Calculated properties

We ran DFT-LDA on SbAsTe3 [C2/m, monoclinic] and found that its cell volume per atom is 29.6 Å³/atom.